[HSE06] O interstitial near the amorphous HfO2/amorphous InGa3Zn2O8 interface, charge-dependent bonding (+2: 2 Hf + 1 O, -2: 3 Hf), 3.4 Å within a-HfO2 from interface 2 (remark: one site in one model; the defect moves or rebonds away from this site; its depth differs with its charge; this method missed its lab check): A_iso(17O) of the atom with the highest spin population, q = -1 = -50.5 MHz
[HSE06] magnesium on the hafnium site near the interface of a-HfO2 on a-InGaZn4O7, 0.7 Å from interface 1 in a-HfO2, coordinated by 5 O (remark: one site in one model; this method missed its lab check): A_iso(17O) of the atom with the highest spin population, q = +1 = -39.6 MHz
[HSE06] magnesium on the gallium site near the interface of a-Al2O3 on a-InGaZnO4, 0.2 Å from interface 2 in a-InGaZnO4, coordinated by 5 O (remark: one site in one model; this method missed its lab check): A_iso(17O) of the atom with the highest spin population, q = 0 = -65.4 MHz
[HSE06] O interstitial near the amorphous SiO2/amorphous InGaZnO4 interface, defect 4.7 Å deep in amorphous InGaZnO4 from interface 1, attached to 1 In, 1 O and 1 Zn when its charge is +2, to 1 Ga, 1 In and 1 Zn when it is -2 (remark: one site in one model; this method missed its lab check): A_iso(17O) of the atom with the highest spin population, q = -1 = -45.8 MHz
[HSE06] O interstitial near the amorphous HfO2/amorphous In2O3 interface, 1.7 Å into the amorphous HfO2 from interface 2, bonded to 2 In + 1 O at charge +2, bonded to 2 Hf + 1 In at charge -2 (remark: one site in one model; the defect moves or rebonds away from this site; this method missed its lab check): A_iso(17O) of the atom with the highest spin population, q = -1 = -66.1 MHz
[HSE06+D3(BJ)] near-interface oxygen interstitial in a-Al2O3/ML-MoS2, interface 1, 2.1 Å into a-Al2O3, bonds to 1 Al + 1 O (q = +2) and to 2 Al + 1 H (q = -2) (remark: one site in one model; its depth differs with its charge; this method missed its lab check): A_iso(17O) of the atom with the highest spin population, q = +1 = -51.7 MHz
[HSE06] extra oxygen atom in an interstitial position near the (001) Si/SiO2 boundary (atomistic model 2), d = 5.7 Å into a-SiO2 (interface 2), coordination 1 O + 1 Si for charge 0 and 2 Si for charge -2 (remark: one site in one model; this method missed its lab check): A_iso(17O) of the atom with the highest spin population, q = -1 = -41.7 MHz
[HSE06] V_O–2F complex near the o-Hf0.5Zr0.5O2(100)/a-Al2O3 interface, within non-crystalline Al2O3, 0.7 Å from interface no. 1 (remark: one site in one model; this method missed its lab check): A_iso(17O) of the atom with the highest spin population, q = +1 = -53.8 MHz
[HSE06] O interstitial near the amorphous Al2O3/amorphous SiO2 interface, charge-dependent bonding (+1: 2 Al + 1 O, -2: 3 Al), 4.7 Å within a-Al2O3 from interface 1 (remark: one site in one model; its depth differs with its charge; this method missed its lab check): A_iso(17O) of the atom with the highest spin population, q = +1 = -41.5 MHz